DFT results

formula  space group  system  theory  result
(110)-oriented Fe₂Ba₂LiN₃ surface  C2/c  N termination above Fe  r²SCAN  m_loc of the uppermost Fe sites 2.57 μB
ScSbTe₃  Pnma  point defect Va_Sb, in the growth limit that most favours this defect  r2SCAN+rVV10 with HSE06 band edges  E_f(q = +1, EF = E_VBM) 0.94 eV; E_f(q = -1, EF = E_VBM) 1.41 eV; E_f(q = -3, EF = E_VBM) 2.49 eV
(30-1)-oriented Zn₂TeSe surface  Cm  ZnTeSe (out of Zn₃Te₂Se₂) termination above Zn, from the bulk band edges  HSE  E_vac − E_CBM 3.70 eV
(10-11)-oriented Al₄Ga₂O₉ surface  P-3c1  3 O termination above GaAl₂  r²SCAN  surface energy σ 2.12 J/m2